Relaxed structures from a DFT study of an adlayer of atomic Ni on Ni/Si-terminated NiSi(010) (axes b < a < c)

They can include metastable forms and reference structures, such as a clean host or a free molecule. Learned potentials proposed many of the starting structures, and made any amorphous part.

A slab (Ni60Si40), relaxed in rev-vdW-DF2 with the first 32 atoms held:
100
Lattice="11.2008 0 0 -5.6004 10.3126 0 0 0 22.5" pbc="T T F"
Ni 1.742 0.04 6
Ni 7.342 0.04 6
Si -0.473 0.931 6
Si 5.128 0.931 6
Ni 1.058 2.618 6
Ni 6.659 2.618 6
Si 3.273 3.509 6
Si 8.873 3.509 6
Ni 1.742 5.196 6
Ni 7.343 5.196 6
Si -0.473 6.087 6
Si 5.128 6.087 6
Ni 1.058 7.774 6
Ni 6.659 7.774 6
Si -2.328 8.666 6
Si 3.273 8.666 6
Si 2.328 1.647 7.682
Si 7.928 1.647 7.682
Ni -1.058 2.538 7.682
Ni 4.542 2.538 7.682
Si 0.473 4.225 7.682
Si 6.073 4.225 7.682
Ni -1.742 5.117 7.682
Ni 3.858 5.117 7.682
Si -3.273 6.803 7.682
Si 2.328 6.803 7.682
Ni -1.058 7.695 7.682
Ni 4.542 7.695 7.682
Si 0.473 9.382 7.682
Si 6.073 9.382 7.682
Ni -1.742 10.273 7.682
Ni 3.858 10.273 7.682
Ni 1.762 0.045 9.306
Ni 7.347 0.06 9.324
Si -0.422 0.894 9.303
Si 5.144 1.009 9.335
Si 8.851 3.583 9.338
Ni 6.632 7.782 9.35
Si -2.36 8.624 9.308
Si 3.285 8.684 9.327
Ni 1.126 2.581 9.379
Ni 6.653 2.696 9.404
Si 3.326 3.501 9.442
Ni 1.716 5.19 9.445
Ni 7.304 5.243 9.385
Si -0.487 6.067 9.381
Si 5.065 6.102 9.418
Ni 1.066 7.797 9.37
Ni -1.089 2.427 10.801
Ni -1.75 10.21 10.799
Si 7.994 1.64 10.921
Ni -1.033 7.69 10.94
Si 0.367 4.043 10.959
Si 2.464 6.94 10.98
Ni 4.556 7.769 11.025
Si -5.016 9.46 11.009
Si 0.415 9.507 10.993
Ni 3.858 10.245 10.956
Si 2.442 1.635 11.108
Ni 4.617 2.462 11.134
Si 5.986 4.375 11.104
Ni -1.785 5.119 11.074
Ni 3.818 5.066 11.07
Si -3.323 6.904 11.054
Ni 1.526 5.381 12.192
Ni 0.699 1.984 12.468
Ni 6.953 2.835 12.451
Ni 1.04 7.962 12.523
Ni 7.334 0.2 12.584
Ni -3.433 10.092 12.618
Ni 7.304 5.408 12.683
Ni 6.446 7.857 12.653
Si -0.524 6.316 12.847
Si 3.274 8.761 12.852
Ni 9.32 1.793 13
Ni -2.351 7.668 12.995
Ni -0.862 9.901 13.024
Ni 5.217 10.01 12.951
Ni -0.474 4.053 13.111
Ni 3.214 1.987 13.295
Ni 4.936 4.053 13.268
Ni 3.45 6.414 13.291
Si 5.427 1.672 13.686
Si 2.742 4.191 13.664
Si 8.629 3.777 13.791
Si 5.522 6.112 14.104
Ni -1.905 5.774 14.526
Ni 1.054 5.765 14.457
Ni 4.781 8.185 14.529
Si -0.235 1.254 14.574
Ni -0.356 7.907 14.572
Ni 3.299 10.284 14.612
Ni 7.435 1.982 14.671
Ni 1.053 3.134 14.656
Ni 2.161 8.055 14.706
Si -2.309 9.193 14.657
Ni -3.87 7.236 14.825
Ni -4.486 9.689 14.798
Ni 0.813 10.061 14.759
Ni 6.929 4.553 14.943

A slab (Ni60Si40), relaxed in rev-vdW-DF2 with the first 32 atoms held:
100
Lattice="11.2008 0 0 -5.6004 10.3126 0 0 0 22.5" pbc="T T F"
Ni 1.742 0.04 6
Ni 7.342 0.04 6
Si -0.473 0.931 6
Si 5.128 0.931 6
Ni 1.058 2.618 6
Ni 6.659 2.618 6
Si 3.273 3.509 6
Si 8.873 3.509 6
Ni 1.742 5.196 6
Ni 7.343 5.196 6
Si -0.473 6.087 6
Si 5.128 6.087 6
Ni 1.058 7.774 6
Ni 6.659 7.774 6
Si -2.328 8.666 6
Si 3.273 8.666 6
Si 2.328 1.647 7.682
Si 7.928 1.647 7.682
Ni -1.058 2.538 7.682
Ni 4.542 2.538 7.682
Si 0.473 4.225 7.682
Si 6.073 4.225 7.682
Ni -1.742 5.117 7.682
Ni 3.858 5.117 7.682
Si -3.273 6.803 7.682
Si 2.328 6.803 7.682
Ni -1.058 7.695 7.682
Ni 4.542 7.695 7.682
Si 0.473 9.382 7.682
Si 6.073 9.382 7.682
Ni -1.742 10.273 7.682
Ni 3.858 10.273 7.682
Si -0.459 0.943 9.338
Si 5.169 0.968 9.331
Si 3.281 3.519 9.341
Ni 7.318 5.248 9.335
Si -0.493 6.089 9.338
Ni 1.082 7.753 9.345
Ni 7.345 0.035 9.351
Ni 1.728 0.057 9.414
Ni 1.083 2.647 9.39
Ni 6.692 2.666 9.375
Si 8.876 3.54 9.357
Ni 1.718 5.208 9.357
Si 5.103 6.122 9.372
Ni 6.659 7.793 9.374
Si 3.279 8.608 9.375
Si -2.346 8.681 9.356
Ni -1.043 2.477 10.934
Ni 3.823 5.053 10.941
Ni -1.048 7.659 10.893
Ni 3.816 10.207 10.885
Ni -1.693 10.299 10.935
Si 2.484 1.718 10.978
Si 8.018 1.657 10.976
Ni 4.617 2.536 11.007
Si 0.3 4.325 10.977
Si 6.103 4.342 11.019
Ni -1.829 5.121 10.953
Si 0.486 9.328 10.96
Si 5.974 9.381 11.023
Si 2.362 6.767 11.066
Si -3.304 6.871 11.093
Ni 4.53 7.619 11.066
Ni 1.697 0.186 12.445
Ni 1.121 2.743 12.356
Ni 7.361 0.019 12.533
Ni 6.764 2.693 12.493
Ni 1.058 7.716 12.583
Ni 7.463 5.192 12.696
Ni 1.435 5.272 12.681
Ni 6.67 7.957 12.709
Si 5.129 1.132 12.838
Ni -0.747 9.207 12.913
Ni 4.962 4.424 12.968
Ni -2.059 7.016 13.002
Ni 4.857 9.843 13.032
Ni 9.141 1.615 13.072
Ni -1.01 4.002 13.053
Ni 3.526 6.48 13.18
Si 2.905 3.771 13.557
Si 2.962 8.678 13.682
Si 0.077 1.524 13.96
Si 5.763 6.183 14.031
Si -2.715 9.129 13.981
Si 8.325 3.292 14.215
Si -0.251 5.835 14.2
Ni 2.451 1.582 14.276
Ni 4.631 2.601 14.472
Ni 6.776 1.432 14.574
Ni 0.875 3.711 14.584
Ni 4.934 8.094 14.628
Ni 1.001 9.29 14.639
Ni -4.657 9.852 14.742
Ni 6.45 4.155 14.842
Ni -2.387 5.41 14.781
Ni 1.603 6.926 14.759
Ni 4.505 0.242 14.864
Ni -3.756 7.394 14.97
Ni -0.949 7.866 14.972

A slab (Ni64Si40), relaxed in rev-vdW-DF2 with the first 32 atoms held:
104
Lattice="11.2008 0 0 -5.6004 10.3126 0 0 0 22.5" pbc="T T F"
Ni 1.742 0.04 6
Ni 7.342 0.04 6
Si -0.473 0.931 6
Si 5.128 0.931 6
Ni 1.058 2.618 6
Ni 6.659 2.618 6
Si 3.273 3.509 6
Si 8.873 3.509 6
Ni 1.742 5.196 6
Ni 7.343 5.196 6
Si -0.473 6.087 6
Si 5.128 6.087 6
Ni 1.058 7.774 6
Ni 6.659 7.774 6
Si -2.328 8.666 6
Si 3.273 8.666 6
Si 2.328 1.647 7.682
Si 7.928 1.647 7.682
Ni -1.058 2.538 7.682
Ni 4.542 2.538 7.682
Si 0.473 4.225 7.682
Si 6.073 4.225 7.682
Ni -1.742 5.117 7.682
Ni 3.858 5.117 7.682
Si -3.273 6.803 7.682
Si 2.328 6.803 7.682
Ni -1.058 7.695 7.682
Ni 4.542 7.695 7.682
Si 0.473 9.382 7.682
Si 6.073 9.382 7.682
Ni -1.742 10.273 7.682
Ni 3.858 10.273 7.682
Si 8.887 3.503 9.34
Ni 1.763 5.173 9.348
Ni 7.348 5.195 9.336
Si 5.145 6.03 9.342
Si -0.43 6.099 9.32
Ni 6.653 7.747 9.343
Si -2.344 8.648 9.346
Si 3.229 8.759 9.329
Ni 1.7 0.016 9.411
Ni 7.325 0.135 9.402
Si -0.474 0.917 9.369
Si 5.103 1.017 9.369
Ni 1.114 2.6 9.412
Ni 6.655 2.675 9.358
Si 3.325 3.481 9.409
Ni 1.051 7.825 9.362
Ni 4.467 7.638 10.799
Ni -1.014 2.504 10.945
Ni -1.726 5.101 10.872
Ni -1.759 10.226 10.882
Si 0.46 4.243 11.014
Ni 3.853 5.088 11.011
Si -3.249 6.796 10.992
Si 2.325 6.787 10.959
Ni -1.008 7.652 10.964
Si 5.95 9.272 11.024
Si 0.376 9.474 10.968
Si 2.374 1.589 11.103
Si 7.901 1.849 11.079
Ni 4.576 2.569 11.14
Si 6.228 4.28 11.131
Ni 3.858 10.309 11.129
Ni 6.272 7.345 12.441
Ni -3.669 9.873 12.419
Ni 7.192 0.239 12.519
Ni 1.144 7.95 12.49
Ni 1.064 2.633 12.602
Ni 1.675 5.286 12.638
Ni 7.756 5.198 12.728
Ni 6.723 2.83 12.868
Si 3.296 3.671 12.901
Ni 3.59 6.875 12.928
Ni -2.399 7.539 12.941
Si -0.183 0.668 12.988
Ni 9.078 1.898 13.015
Ni -0.871 4.187 12.957
Ni 5.23 4.978 13.038
Ni -0.823 9.531 13.025
Si 3.265 9.083 13.077
Si -0.393 6.414 13.186
Ni 3.397 1.367 13.257
Si 5.554 1.028 14.068
Ni 5.709 8.944 14.213
Si 8.604 3.568 14.447
Ni 4.775 3.084 14.547
Si -2.826 9.206 14.501
Ni 1.422 0.719 14.6
Ni 1.461 6.96 14.646
Ni 9.464 0.186 14.716
Ni -0.294 2.433 14.658
Ni 3.246 5.251 14.705
Ni -1.92 5.737 14.721
Si 5.234 6.585 14.681
Ni 1.429 9.431 14.655
Ni 2.177 3.027 14.759
Ni 0.557 4.797 14.847
Ni -3.822 7.132 14.751
Ni -0.773 7.994 14.833
Ni 7.497 1.641 14.922
Ni 6.68 4.648 14.901
Ni 3.538 8.057 15.078
Ni -1.26 3.968 16.154

A slab (Ni64Si40), relaxed in rev-vdW-DF2 with the first 32 atoms held:
104
Lattice="11.2008 0 0 -5.6004 10.3126 0 0 0 22.5" pbc="T T F"
Ni 1.742 0.04 6
Ni 7.342 0.04 6
Si -0.473 0.931 6
Si 5.128 0.931 6
Ni 1.058 2.618 6
Ni 6.659 2.618 6
Si 3.273 3.509 6
Si 8.873 3.509 6
Ni 1.742 5.196 6
Ni 7.343 5.196 6
Si -0.473 6.087 6
Si 5.128 6.087 6
Ni 1.058 7.774 6
Ni 6.659 7.774 6
Si -2.328 8.666 6
Si 3.273 8.666 6
Si 2.328 1.647 7.682
Si 7.928 1.647 7.682
Ni -1.058 2.538 7.682
Ni 4.542 2.538 7.682
Si 0.473 4.225 7.682
Si 6.073 4.225 7.682
Ni -1.742 5.117 7.682
Ni 3.858 5.117 7.682
Si -3.273 6.803 7.682
Si 2.328 6.803 7.682
Ni -1.058 7.695 7.682
Ni 4.542 7.695 7.682
Si 0.473 9.382 7.682
Si 6.073 9.382 7.682
Ni -1.742 10.273 7.682
Ni 3.858 10.273 7.682
Ni 1.774 5.224 9.348
Si -0.441 6.07 9.343
Si 5.133 6.089 9.336
Ni 1.052 7.808 9.337
Ni 6.661 7.8 9.32
Si -2.325 8.678 9.336
Si 3.258 8.712 9.32
Ni 1.722 0.036 9.351
Ni 7.311 0.07 9.372
Si -0.472 0.919 9.375
Si 5.09 0.964 9.391
Ni 1.093 2.606 9.383
Ni 6.651 2.64 9.43
Si 3.286 3.497 9.372
Si 8.874 3.533 9.364
Ni 7.337 5.196 9.396
Ni -1.034 2.538 10.944
Si -3.27 6.883 10.941
Ni 4.572 7.699 10.857
Si 7.981 1.633 11.043
Si 0.58 4.201 10.981
Ni 3.822 5.13 10.979
Si 2.389 6.964 10.993
Ni -1.019 7.641 10.953
Si 0.375 9.414 11.005
Ni -1.789 10.203 10.963
Ni 3.868 10.203 10.984
Si 2.287 1.549 11.098
Ni 4.466 2.528 11.074
Si 5.958 4.306 11.062
Ni -1.643 5.117 11.075
Si -5.096 9.437 11.125
Ni 7.456 5.251 12.437
Ni 1.856 5.406 12.547
Ni 6.359 7.533 12.542
Ni 7.206 0.09 12.565
Ni 0.576 1.343 12.558
Ni 6.624 2.678 12.568
Ni 1.039 7.896 12.616
Si 8.783 3.533 12.833
Ni -3.479 9.644 12.771
Si 3.397 3.773 12.864
Si -0.333 6.101 12.851
Ni -2.337 7.233 12.941
Ni 9.332 1.359 13.004
Ni -0.203 3.78 13.005
Ni 3.495 7.445 13.014
Ni -0.998 9.366 13.132
Ni 4.953 9.434 13.129
Ni 3.289 1.476 13.184
Ni 5.204 5.315 13.154
Si 5.429 1.042 13.852
Si 2.987 9.504 14.29
Ni 4.947 3.159 14.403
Ni -1.82 5.256 14.388
Si 1.52 0.812 14.609
Ni 7.204 4.043 14.584
Ni 3.264 5.403 14.623
Ni 7.235 6.528 14.64
Si 5.023 7.217 14.643
Ni 7.532 1.393 14.668
Ni -0.463 7.416 14.695
Ni 0.798 9.463 14.741
Ni 2.494 3.169 14.826
Ni 0.787 5.178 14.769
Ni 1.99 7.379 14.834
Si -2.516 8.472 14.778
Ni 0.307 2.652 14.941
Ni -4.678 8.956 14.927
Ni 10.32 0.595 15.032
Ni 9.26 2.926 14.963
Ni 5.431 5.216 15.601

A slab (Ni64Si40), relaxed in rev-vdW-DF2 with the first 32 atoms held:
104
Lattice="11.2008 0 0 -5.6004 10.3126 0 0 0 22.5" pbc="T T F"
Ni 1.742 0.04 6
Ni 7.342 0.04 6
Si -0.473 0.931 6
Si 5.128 0.931 6
Ni 1.058 2.618 6
Ni 6.659 2.618 6
Si 3.273 3.509 6
Si 8.873 3.509 6
Ni 1.742 5.196 6
Ni 7.343 5.196 6
Si -0.473 6.087 6
Si 5.128 6.087 6
Ni 1.058 7.774 6
Ni 6.659 7.774 6
Si -2.328 8.666 6
Si 3.273 8.666 6
Si 2.328 1.647 7.682
Si 7.928 1.647 7.682
Ni -1.058 2.538 7.682
Ni 4.542 2.538 7.682
Si 0.473 4.225 7.682
Si 6.073 4.225 7.682
Ni -1.742 5.117 7.682
Ni 3.858 5.117 7.682
Si -3.273 6.803 7.682
Si 2.328 6.803 7.682
Ni -1.058 7.695 7.682
Ni 4.542 7.695 7.682
Si 0.473 9.382 7.682
Si 6.073 9.382 7.682
Ni -1.742 10.273 7.682
Ni 3.858 10.273 7.682
Ni 1.728 0.052 9.363
Ni 7.327 0.052 9.364
Si -0.529 0.972 9.394
Si 5.074 0.97 9.392
Ni 1.075 2.634 9.364
Ni 6.676 2.633 9.365
Si 3.333 3.553 9.396
Si 8.932 3.551 9.396
Ni 1.728 5.209 9.364
Ni 7.328 5.208 9.363
Si -0.528 6.127 9.392
Si 5.072 6.127 9.394
Ni 1.075 7.79 9.365
Ni 6.676 7.79 9.364
Si -2.267 8.709 9.396
Si 3.331 8.707 9.395
Si 2.506 1.696 10.877
Si 8.105 1.697 10.882
Si 0.298 4.275 10.88
Si 5.9 4.275 10.882
Si -3.095 6.852 10.879
Si 2.505 6.853 10.88
Si 0.299 9.432 10.883
Si 5.898 9.431 10.879
Ni -1.001 2.454 11.114
Ni 4.601 2.454 11.109
Ni -1.795 5.034 11.115
Ni 3.806 5.035 11.118
Ni -1 7.611 11.111
Ni 4.6 7.61 11.111
Ni -1.794 10.191 11.118
Ni 3.805 10.19 11.114
Ni 1.569 0.229 12.29
Ni 7.172 0.227 12.294
Ni 1.234 2.806 12.289
Ni 6.831 2.804 12.293
Ni 1.569 5.385 12.292
Ni 7.172 5.384 12.293
Ni 1.232 7.961 12.292
Ni 6.833 7.961 12.289
Ni 3.235 1.722 13.201
Ni 8.833 1.725 13.21
Ni -0.427 4.298 13.207
Ni 5.175 4.301 13.211
Ni -2.366 6.881 13.204
Ni 3.234 6.881 13.207
Ni -0.426 9.458 13.213
Ni 5.173 9.455 13.205
Si -0.119 1.475 13.557
Si 5.482 1.471 13.567
Si 8.523 4.05 13.562
Si 2.925 4.052 13.556
Si -0.119 6.628 13.562
Si 5.482 6.629 13.561
Si -2.678 9.209 13.556
Si 2.924 9.206 13.563
Ni 1.477 0.274 14.713
Ni 7.089 0.279 14.716
Ni 1.327 2.853 14.711
Ni 6.918 2.857 14.715
Ni 1.483 5.431 14.714
Ni 7.085 5.434 14.715
Ni -4.276 8.011 14.712
Ni 1.319 8.012 14.714
Ni 4.072 0.322 15.01
Ni 9.69 0.321 15.008
Ni -1.273 2.9 15.012
Ni 4.315 2.899 15.01
Ni -1.518 5.477 15.008
Ni 4.081 5.478 15.009
Ni -1.283 8.056 15.01
Ni 4.326 8.056 15.011

A slab (Ni67Si40), relaxed in rev-vdW-DF2 with the first 32 atoms held:
107
Lattice="11.2008 0 0 -5.6004 10.3126 0 0 0 22.5" pbc="T T F"
Ni 1.742 0.04 6
Ni 7.342 0.04 6
Si -0.473 0.931 6
Si 5.128 0.931 6
Ni 1.058 2.618 6
Ni 6.659 2.618 6
Si 3.273 3.509 6
Si 8.873 3.509 6
Ni 1.742 5.196 6
Ni 7.343 5.196 6
Si -0.473 6.087 6
Si 5.128 6.087 6
Ni 1.058 7.774 6
Ni 6.659 7.774 6
Si -2.328 8.666 6
Si 3.273 8.666 6
Si 2.328 1.647 7.682
Si 7.928 1.647 7.682
Ni -1.058 2.538 7.682
Ni 4.542 2.538 7.682
Si 0.473 4.225 7.682
Si 6.073 4.225 7.682
Ni -1.742 5.117 7.682
Ni 3.858 5.117 7.682
Si -3.273 6.803 7.682
Si 2.328 6.803 7.682
Ni -1.058 7.695 7.682
Ni 4.542 7.695 7.682
Si 0.473 9.382 7.682
Si 6.073 9.382 7.682
Ni -1.742 10.273 7.682
Ni 3.858 10.273 7.682
Ni 7.33 0.049 9.33
Ni 1.762 0.055 9.343
Si -0.45 0.995 9.325
Si 5.089 6.147 9.349
Ni 6.673 7.811 9.33
Si 3.216 8.616 9.308
Si 5.145 0.9 9.35
Ni 6.719 2.586 9.406
Ni 1.082 2.66 9.384
Si 3.276 3.536 9.37
Si 8.927 3.508 9.436
Ni 1.704 5.223 9.372
Ni 7.332 5.214 9.408
Si -0.518 6.119 9.411
Ni 1.019 7.797 9.373
Si -2.255 8.693 9.378
Si 5.789 4.187 10.763
Ni 3.843 10.189 10.775
Ni 4.563 2.403 10.95
Si -3.168 6.943 10.925
Si 6.019 9.426 10.933
Si 2.43 1.64 10.955
Ni 3.766 5.152 11.001
Si 2.315 6.873 11.04
Ni 4.501 7.68 11.012
Ni -1.725 10.21 11.047
Si 8.05 1.565 11.078
Ni -0.986 2.43 11.097
Si 0.426 4.292 11.064
Ni -1.763 5.115 11.06
Si 0.569 9.486 11.093
Ni -1.023 7.729 11.185
Ni 6.994 5.364 12.1
Ni 6.813 2.896 12.312
Ni 1.348 2.786 12.515
Ni 6.604 7.87 12.525
Ni 1.641 0.154 12.551
Ni 1.108 7.865 12.636
Ni 1.773 5.277 12.693
Si 4.956 6.268 12.82
Ni 2.09 10.22 12.764
Ni 4.78 9.546 12.87
Si -2.437 8.858 12.97
Ni 3.561 1.647 13.056
Ni -0.792 3.954 13.096
Si -0.295 6.201 13.089
Ni -0.392 9.824 13.124
Ni 4.799 4.022 13.19
Ni -2.467 6.606 13.156
Si -0.187 1.39 13.309
Ni 8.858 1.957 13.348
Si 8.236 4.302 13.642
Si 3.088 8.108 13.643
Si 5.809 1.561 13.767
Si 2.733 3.729 14.201
Ni 6.566 5.795 14.423
Ni 3.539 5.853 14.487
Ni 5.165 7.787 14.636
Ni -0.953 8.034 14.641
Ni 1.693 1.794 14.805
Ni 1.142 6.526 14.85
Ni -3.539 7.998 14.83
Ni -4.971 9.95 14.828
Ni -2.512 10.188 14.803
Ni 6.58 3.364 14.896
Ni 1.36 9.04 14.891
Ni 0.585 3.975 14.962
Ni -1.311 5.556 15.018
Ni 3.734 9.906 14.993
Ni 7.576 1.157 15.23
Ni 4.248 2.392 15.229
Ni -0.667 1.645 15.401
Ni 5.293 0.19 15.487
Ni 8.988 3.341 15.46
Ni 3.056 7.734 15.874

A slab (Ni67Si40), relaxed in rev-vdW-DF2 with the first 32 atoms held:
107
Lattice="11.2008 0 0 -5.6004 10.3126 0 0 0 22.5" pbc="T T F"
Ni 1.742 0.04 6
Ni 7.342 0.04 6
Si -0.473 0.931 6
Si 5.128 0.931 6
Ni 1.058 2.618 6
Ni 6.659 2.618 6
Si 3.273 3.509 6
Si 8.873 3.509 6
Ni 1.742 5.196 6
Ni 7.343 5.196 6
Si -0.473 6.087 6
Si 5.128 6.087 6
Ni 1.058 7.774 6
Ni 6.659 7.774 6
Si -2.328 8.666 6
Si 3.273 8.666 6
Si 2.328 1.647 7.682
Si 7.928 1.647 7.682
Ni -1.058 2.538 7.682
Ni 4.542 2.538 7.682
Si 0.473 4.225 7.682
Si 6.073 4.225 7.682
Ni -1.742 5.117 7.682
Ni 3.858 5.117 7.682
Si -3.273 6.803 7.682
Si 2.328 6.803 7.682
Ni -1.058 7.695 7.682
Ni 4.542 7.695 7.682
Si 0.473 9.382 7.682
Si 6.073 9.382 7.682
Ni -1.742 10.273 7.682
Ni 3.858 10.273 7.682
Si 5.137 0.922 9.331
Si 3.275 3.552 9.329
Ni 1.727 5.232 9.34
Si 5.156 6.055 9.33
Ni 6.697 7.789 9.346
Si 3.251 8.697 9.319
Ni 1.718 0.078 9.379
Ni 7.321 0.061 9.358
Si -0.508 0.991 9.41
Ni 6.703 2.62 9.367
Ni 1.054 2.667 9.385
Si 8.919 3.487 9.412
Ni 7.349 5.186 9.359
Si -0.511 6.102 9.37
Ni 1.061 7.785 9.391
Si -2.33 8.659 9.38
Ni 4.616 7.676 10.809
Ni 4.591 2.493 10.876
Ni -1.782 10.246 10.943
Si 2.434 1.762 10.969
Si 5.998 4.22 10.978
Si 0.467 4.358 11.022
Ni -1.81 5.076 11
Ni 3.86 5.058 10.98
Si 2.475 6.826 10.964
Ni -1.089 7.608 11.015
Si 0.356 9.395 10.98
Si 6.054 9.409 10.996
Ni 3.787 10.231 10.96
Si 7.957 1.662 11.067
Si -3.308 6.804 11.068
Ni -1.023 2.533 11.152
Ni 1.783 0.21 12.501
Ni 1.329 7.939 12.512
Ni 7.073 0.114 12.635
Ni 6.547 2.592 12.558
Ni 1.244 2.873 12.557
Ni 7.049 5.226 12.601
Ni 6.412 7.621 12.612
Ni 1.866 5.399 12.675
Ni 3.615 1.883 12.989
Ni -0.51 4.688 13.015
Ni 3.836 6.959 12.95
Ni -0.819 9.212 13.001
Ni 4.902 9.466 12.96
Ni -2.203 6.594 13.129
Ni 8.925 1.607 13.2
Ni 4.782 4.249 13.165
Si -0.048 1.237 13.393
Si 8.63 3.859 13.428
Si -2.971 8.703 13.487
Si 0.035 6.737 13.907
Si 2.882 9.066 13.871
Si 2.779 3.834 14.102
Si 5.438 0.839 14.158
Si 5.485 6.057 14.297
Ni -0.534 2.971 14.681
Ni 3.368 0.112 14.773
Ni 1.662 1.897 14.839
Ni 2.292 6.924 14.775
Ni -4.607 9.789 14.769
Ni 6.273 2.874 14.876
Ni 0.686 8.954 14.863
Ni 0.973 4.805 14.985
Ni 7.38 4.963 15.022
Ni -4.012 7.39 15.005
Ni 4.766 8.106 14.995
Ni 9.891 0.353 15.121
Ni 7.518 0.743 15.093
Ni -1.56 7.927 15.117
Ni -1.475 5.366 15.22
Ni 4.057 2.414 15.27
Ni 8.531 2.865 15.47
Ni 0.337 6.86 16.139
Ni 2.752 8.962 16.085

A slab (Ni67Si40), relaxed in rev-vdW-DF2 with the first 32 atoms held:
107
Lattice="11.2008 0 0 -5.6004 10.3126 0 0 0 22.5" pbc="T T F"
Ni 1.742 0.04 6
Ni 7.342 0.04 6
Si -0.473 0.931 6
Si 5.128 0.931 6
Ni 1.058 2.618 6
Ni 6.659 2.618 6
Si 3.273 3.509 6
Si 8.873 3.509 6
Ni 1.742 5.196 6
Ni 7.343 5.196 6
Si -0.473 6.087 6
Si 5.128 6.087 6
Ni 1.058 7.774 6
Ni 6.659 7.774 6
Si -2.328 8.666 6
Si 3.273 8.666 6
Si 2.328 1.647 7.682
Si 7.928 1.647 7.682
Ni -1.058 2.538 7.682
Ni 4.542 2.538 7.682
Si 0.473 4.225 7.682
Si 6.073 4.225 7.682
Ni -1.742 5.117 7.682
Ni 3.858 5.117 7.682
Si -3.273 6.803 7.682
Si 2.328 6.803 7.682
Ni -1.058 7.695 7.682
Ni 4.542 7.695 7.682
Si 0.473 9.382 7.682
Si 6.073 9.382 7.682
Ni -1.742 10.273 7.682
Ni 3.858 10.273 7.682
Si 5.125 0.988 9.345
Ni 1.075 2.62 9.347
Ni 7.364 5.213 9.349
Si 5.15 6.128 9.341
Ni 1.051 7.747 9.33
Si -2.388 8.683 9.303
Si 3.275 8.679 9.348
Ni 1.702 0.076 9.375
Ni 7.327 0.058 9.368
Si -0.486 0.92 9.359
Ni 6.687 2.675 9.363
Si 3.288 3.536 9.351
Si 8.917 3.565 9.393
Ni 1.727 5.176 9.423
Si -0.477 5.975 9.392
Ni 6.648 7.808 9.393
Ni -1.091 7.612 10.785
Ni -1.063 2.461 10.931
Ni 4.593 2.616 10.945
Si 0.297 9.384 10.866
Ni -1.811 10.256 10.878
Si 2.403 1.707 11.044
Si 7.929 1.681 10.978
Ni 3.964 5.188 11.024
Si -3.285 6.723 11.027
Si 2.377 6.856 10.961
Ni 3.824 10.207 11.001
Si 0.567 4.041 11.142
Si 6.15 4.328 11.103
Ni 4.513 7.721 11.114
Si 6.064 9.441 11.073
Ni -1.652 5.051 11.222
Ni 7.196 0.017 12.409
Ni 0.884 7.733 12.39
Ni 1.941 5.249 12.504
Ni 1.841 0.05 12.627
Ni 6.548 2.587 12.593
Ni 6.731 7.833 12.625
Ni 1.666 2.747 12.893
Si 3.796 3.774 12.865
Ni 7.168 5.361 12.88
Si 4.97 6.346 12.932
Ni -2.078 7.08 12.874
Ni -0.866 9.359 12.924
Ni 9.014 1.562 12.965
Si 2.928 8.619 12.991
Ni 3.825 1.495 13.104
Ni -0.584 3.576 13.135
Ni 5.011 9.519 13.148
Si -0.21 5.854 13.174
Si 0.024 1.32 13.497
Si 8.415 3.65 13.596
Si 5.768 0.796 13.986
Si -2.735 8.846 14.2
Ni 1.806 6.955 14.443
Ni 5.418 3.762 14.516
Ni 3.596 5.417 14.511
Ni 1.143 9.164 14.649
Ni 1.155 4.715 14.724
Ni 4.085 7.796 14.694
Ni 3.171 10.302 14.719
Ni -0.604 7.428 14.799
Ni 2.985 3.145 14.927
Ni 2.325 0.687 14.992
Ni 7.248 2.07 14.984
Ni -1.301 4.973 15.009
Ni 5.891 6.145 14.957
Ni -3.016 6.714 15.012
Ni 6.417 8.523 14.967
Ni 9.598 2.388 15.206
Ni 0.74 2.495 15.276
Ni 11.005 0.281 15.437
Ni 7.557 4.447 15.435
Ni -1.09 9.764 15.363
Ni 4.678 1.77 15.618
